{"compound": "LiLuCu2F8", "space_group": "No. 97", "method": "r²SCAN+U", "2p orbital population per F atom (occupied states)": 5.7, "centre of gravity of the occupied F 2p states with respect to the top of the valence band [eV]": -2.40}
{"compound": "sodium tetrachlorocobaltate(II)", "space_group": "No. 62", "method": "r²SCAN+U", "3d orbital population per Co atom (occupied states)": 7.2, "centre of gravity of the occupied Co 3d states with respect to the top of the valence band [eV]": -2.64, "3p orbital population per Cl atom (occupied states)": 5.7, "centre of gravity of the occupied Cl 3p states with respect to the top of the valence band [eV]": -1.55}
{"compound": "NaLuPd6O8", "space_group": "No. 200", "method": "r2SCAN meta-GGA", "5d orbital population per Lu atom (occupied states)": 1.2, "DOS-weighted average of E − EF over occupied Lu 5d states [eV]": -5.03, "4f orbital population per Lu atom (occupied states)": 14, "DOS-weighted average of E − EF over occupied Lu 4f states [eV]": -4.20, "4d orbital population per Pd atom (occupied states)": 8.6, "DOS-weighted average of E − EF over occupied Pd 4d states [eV]": -3.12}
{"compound": "D024 TiPd3", "method": "r2SCAN meta-GGA", "3d orbital population per Ti atom (occupied states)": 2.6, "DOS-weighted average of E − EF over occupied Ti 3d states [eV]": -2.88, "4d orbital population per Pd atom (occupied states)": 9.3, "DOS-weighted average of E − EF over occupied Pd 4d states [eV]": -3.60}
{"compound": "K2CePaSe4", "space_group": "No. 10", "method": "r²SCAN+rVV10", "5f orbital population per Pa atom (occupied states)": 1.9, "DOS-weighted average of E − EF over occupied Pa 5f states [eV]": -0.87, "4p orbital population per Se atom (occupied states)": 4.7, "DOS-weighted average of E − EF over occupied Se 4p states [eV]": -3.80}
{"compound": "Ni2FeGa", "space_group": "No. 123", "method": "r2SCAN meta-GGA", "4p orbital population per Ga atom (occupied states)": 2.7, "DOS-weighted average of E − EF over occupied Ga 4p states [eV]": -4.43}
{"compound": "La4GeSbTe2", "space_group": "No. 10", "method": "r²SCAN+rVV10", "5d orbital population per La atom (occupied states)": 2.0, "4f orbital population per La atom (occupied states)": 0.2, "DOS-weighted average of E − EF over occupied La 4f states [eV]": -1.93, "4s orbital population per Ge atom (occupied states)": 1.4, "DOS-weighted average of E − EF over occupied Ge 4s states [eV]": -7.63, "4p orbital population per Ge atom (occupied states)": 3.1}
{"compound": "Y3Rh9Ga3Si2", "space_group": "No. 189", "method": "r2SCAN meta-GGA", "4d orbital population per Y atom (occupied states)": 2.0, "DOS-weighted average of E − EF over occupied Y 4d states [eV]": -2.85, "4d orbital population per Rh atom (occupied states)": 8.4, "DOS-weighted average of E − EF over occupied Rh 4d states [eV]": -2.65, "4s orbital population per Ga atom (occupied states)": 1.1, "DOS-weighted average of E − EF over occupied Ga 4s states [eV]": -7.17}
{"compound": "Ti4Nb3Al", "space_group": "No. 123", "method": "r2SCAN meta-GGA", "3d orbital population per Ti atom (occupied states)": 2.8, "DOS-weighted average of E − EF over occupied Ti 3d states [eV]": -1.26, "4d orbital population per Nb atom (occupied states)": 4.5, "DOS-weighted average of E − EF over occupied Nb 4d states [eV]": -1.52, "3p orbital population per Al atom (occupied states)": 2.6, "DOS-weighted average of E − EF over occupied Al 3p states [eV]": -2.32}
{"compound": "ScNiZn4", "space_group": "No. 12", "method": "r2SCAN meta-GGA", "3d orbital population per Sc atom (occupied states)": 2.1, "DOS-weighted average of E − EF over occupied Sc 3d states [eV]": -1.94, "3d orbital population per Ni atom (occupied states)": 9.0, "DOS-weighted average of E − EF over occupied Ni 3d states [eV]": -1.98, "3d orbital population per Zn atom (occupied states)": 10, "DOS-weighted average of E − EF over occupied Zn 3d states [eV]": -7.54}
{"compound": "VRu2Ir", "space_group": "No. 40", "method": "r2SCAN meta-GGA", "3d orbital population per V atom (occupied states)": 3.8, "DOS-weighted average of E − EF over occupied V 3d states [eV]": -2.09, "4d orbital population per Ru atom (occupied states)": 7.2, "DOS-weighted average of E − EF over occupied Ru 4d states [eV]": -2.90, "5d orbital population per Ir atom (occupied states)": 7.8, "DOS-weighted average of E − EF over occupied Ir 5d states [eV]": -3.64}
{"compound": "chalcopyrite AgGaS2", "space_group": "I-42d", "method": "r2SCAN meta-GGA", "4d orbital population per Ag atom (occupied states)": 9.8, "centre of gravity of the occupied Ag 4d states with respect to the top of the valence band [eV]": -2.90, "4s orbital population per Ga atom (occupied states)": 1.0, "centre of gravity of the occupied Ga 4s states with respect to the top of the valence band [eV]": -8.11, "4p orbital population per Ga atom (occupied states)": 1.7, "3p orbital population per S atom (occupied states)": 4.7}
{"compound": "Y2Pt5Ga", "space_group": "No. 107", "method": "r2SCAN meta-GGA", "4d orbital population per Y atom (occupied states)": 2.1, "DOS-weighted average of E − EF over occupied Y 4d states [eV]": -3.71, "5d orbital population per Pt atom (occupied states)": 9.0, "DOS-weighted average of E − EF over occupied Pt 5d states [eV]": -3.51, "4s orbital population per Ga atom (occupied states)": 1.3, "DOS-weighted average of E − EF over occupied Ga 4s states [eV]": -6.83}
{"compound": "SrAu6Al3", "space_group": "No. 1", "method": "r2SCAN meta-GGA", "5d orbital population per Au atom (occupied states)": 9.7, "DOS-weighted average of E − EF over occupied Au 5d states [eV]": -4.99, "3p orbital population per Al atom (occupied states)": 2.4, "DOS-weighted average of E − EF over occupied Al 3p states [eV]": -3.70}
{"compound": "KCuHgCl5", "space_group": "No. 15", "method": "r²SCAN+U+rVV10", "3p orbital population per K atom (occupied states)": 6.0, "centre of gravity of the occupied K 3p states with respect to the top of the valence band [eV]": -11.63, "3d orbital population per Cu atom (occupied states)": 9.3, "centre of gravity of the occupied Cu 3d states with respect to the top of the valence band [eV]": -3.48, "5d orbital population per Hg atom (occupied states)": 10, "centre of gravity of the occupied Hg 5d states with respect to the top of the valence band [eV]": -5.44}
{"compound": "Pd9In2Bi", "space_group": "No. 123", "method": "r2SCAN meta-GGA", "4d orbital population per Pd atom (occupied states)": 9.4, "DOS-weighted average of E − EF over occupied Pd 4d states [eV]": -2.49, "5s orbital population per In atom (occupied states)": 1.1, "DOS-weighted average of E − EF over occupied In 5s states [eV]": -5.87, "5p orbital population per In atom (occupied states)": 1.9, "DOS-weighted average of E − EF over occupied In 5p states [eV]": -3.59}
{"compound": "Sr2PdAl3", "space_group": "R-3m", "method": "r2SCAN meta-GGA", "4d orbital population per Pd atom (occupied states)": 9.4, "DOS-weighted average of E − EF over occupied Pd 4d states [eV]": -3.02, "3p orbital population per Al atom (occupied states)": 2.6, "DOS-weighted average of E − EF over occupied Al 3p states [eV]": -2.38}
{"compound": "Cs2RbUCl6", "space_group": "Pmmn", "method": "r²SCAN+U", "5p orbital population per Cs atom (occupied states)": 6.0, "centre of gravity of the occupied Cs 5p states with respect to the top of the valence band [eV]": -9.50, "4p orbital population per Rb atom (occupied states)": 6.0, "centre of gravity of the occupied Rb 4p states with respect to the top of the valence band [eV]": -11.63, "6d orbital population per U atom (occupied states)": 1.7, "5f orbital population per U atom (occupied states)": 3.2}
{"compound": "Cs3RbK2H6", "space_group": "No. 12", "method": "r²SCAN+rVV10", "1s orbital population per H atom (occupied states)": 1.6, "centre of gravity of the occupied H 1s states with respect to the top of the valence band [eV]": -0.63}
{"compound": "EuTiV2O8", "space_group": "No. 5", "method": "r2SCAN meta-GGA", "3d orbital population per V atom (occupied states)": 2.9, "DOS-weighted average of E − EF over occupied V 3d states [eV]": -6.06, "2p orbital population per O atom (occupied states)": 4.8, "DOS-weighted average of E − EF over occupied O 2p states [eV]": -5.15}
{"compound": "RbK2Au3Sb2", "space_group": "No. 166", "method": "r²SCAN+rVV10", "4p orbital population per Rb atom (occupied states)": 6.0, "centre of gravity of the occupied Rb 4p states with respect to the top of the valence band [eV]": -11.82, "3p orbital population per K atom (occupied states)": 6.0, "centre of gravity of the occupied K 3p states with respect to the top of the valence band [eV]": -14.42, "5d orbital population per Au atom (occupied states)": 9.8, "centre of gravity of the occupied Au 5d states with respect to the top of the valence band [eV]": -3.64}
{"compound": "YMg6Cu6", "space_group": "No. 71", "method": "r2SCAN meta-GGA", "4d orbital population per Y atom (occupied states)": 2.7, "DOS-weighted average of E − EF over occupied Y 4d states [eV]": -1.75, "3d orbital population per Cu atom (occupied states)": 9.8, "DOS-weighted average of E − EF over occupied Cu 3d states [eV]": -3.09}
{"compound": "Pb2CdO2F2", "space_group": "No. 12", "method": "r²SCAN+rVV10", "6s orbital population per Pb atom (occupied states)": 1.7, "centre of gravity of the occupied Pb 6s states with respect to the top of the valence band [eV]": -5.62, "6p orbital population per Pb atom (occupied states)": 1.1, "centre of gravity of the occupied Pb 6p states with respect to the top of the valence band [eV]": -2.62, "4d orbital population per Cd atom (occupied states)": 9.9, "centre of gravity of the occupied Cd 4d states with respect to the top of the valence band [eV]": -6.69}
{"compound": "MnGaAm3S7", "space_group": "No. 173", "method": "r2SCAN meta-GGA", "3d orbital population per Mn atom (occupied states)": 5.3, "DOS-weighted average of E − EF over occupied Mn 3d states [eV]": -3.13, "4s orbital population per Ga atom (occupied states)": 0.9, "DOS-weighted average of E − EF over occupied Ga 4s states [eV]": -7.99, "4p orbital population per Ga atom (occupied states)": 1.6, "6d orbital population per Am atom (occupied states)": 1.9}
{"compound": "CsRbHfBr6", "space_group": "No. 163", "method": "r²SCAN+rVV10", "5p orbital population per Cs atom (occupied states)": 6.0, "centre of gravity of the occupied Cs 5p states with respect to the top of the valence band [eV]": -6.69, "4p orbital population per Rb atom (occupied states)": 6.0, "centre of gravity of the occupied Rb 4p states with respect to the top of the valence band [eV]": -9.23, "5d orbital population per Hf atom (occupied states)": 2.5, "4p orbital population per Br atom (occupied states)": 5.5}
{"compound": "La2Ge2Si", "space_group": "C2/m", "method": "r2SCAN meta-GGA", "5d orbital population per La atom (occupied states)": 2.2, "DOS-weighted average of E − EF over occupied La 5d states [eV]": -2.29, "4f orbital population per La atom (occupied states)": 0.2, "DOS-weighted average of E − EF over occupied La 4f states [eV]": -1.52, "4s orbital population per Ge atom (occupied states)": 1.3, "DOS-weighted average of E − EF over occupied Ge 4s states [eV]": -8.71}
{"compound": "NbPd14Au", "space_group": "No. 123", "method": "r2SCAN meta-GGA", "4d orbital population per Nb atom (occupied states)": 3.8, "DOS-weighted average of E − EF over occupied Nb 4d states [eV]": -3.37, "4d orbital population per Pd atom (occupied states)": 9.3, "DOS-weighted average of E − EF over occupied Pd 4d states [eV]": -2.57, "5d orbital population per Au atom (occupied states)": 9.7, "DOS-weighted average of E − EF over occupied Au 5d states [eV]": -4.24}
{"compound": "Al2Si4O10(O2)", "space_group": "No. 2", "method": "r²SCAN+rVV10", "3p orbital population per Al atom (occupied states)": 0.6, "centre of gravity of the occupied Al 3p states with respect to the top of the valence band [eV]": -4.83, "3p orbital population per Si atom (occupied states)": 0.9, "centre of gravity of the occupied Si 3p states with respect to the top of the valence band [eV]": -5.64, "2p orbital population per O atom (occupied states)": 5.1, "centre of gravity of the occupied O 2p states with respect to the top of the valence band [eV]": -3.77}
{"compound": "YZr2Ga4", "space_group": "No. 139", "method": "r2SCAN meta-GGA", "4p orbital population per Ga atom (occupied states)": 2.2, "DOS-weighted average of E − EF over occupied Ga 4p states [eV]": -2.63}
{"compound": "Sr2CuFeO3S", "space_group": "P4/nmm", "method": "r2SCAN meta-GGA", "3d orbital population per Cu atom (occupied states)": 9.8, "centre of gravity of the occupied Cu 3d states with respect to the top of the valence band [eV]": -2.03, "3d orbital population per Fe atom (occupied states)": 5.9, "centre of gravity of the occupied Fe 3d states with respect to the top of the valence band [eV]": -4.92, "2p orbital population per O atom (occupied states)": 5.2, "centre of gravity of the occupied O 2p states with respect to the top of the valence band [eV]": -3.82}
{"compound": "K2Cd2SeS2", "space_group": "No. 12", "method": "r²SCAN+rVV10", "3p orbital population per K atom (occupied states)": 6.0, "centre of gravity of the occupied K 3p states with respect to the top of the valence band [eV]": -13.82, "4d orbital population per Cd atom (occupied states)": 10, "centre of gravity of the occupied Cd 4d states with respect to the top of the valence band [eV]": -8.39, "4p orbital population per Se atom (occupied states)": 5.3, "centre of gravity of the occupied Se 4p states with respect to the top of the valence band [eV]": -1.46}
{"compound": "Gd2O2(SeO4)", "space_group": "No. 121", "method": "r2SCAN meta-GGA", "5d orbital population per Gd atom (occupied states)": 1.2, "centre of gravity of the occupied Gd 5d states with respect to the top of the valence band [eV]": -2.16, "4f orbital population per Gd atom (occupied states)": 7.1, "centre of gravity of the occupied Gd 4f states with respect to the top of the valence band [eV]": -2.07, "4p orbital population per Se atom (occupied states)": 1.4, "centre of gravity of the occupied Se 4p states with respect to the top of the valence band [eV]": -5.85}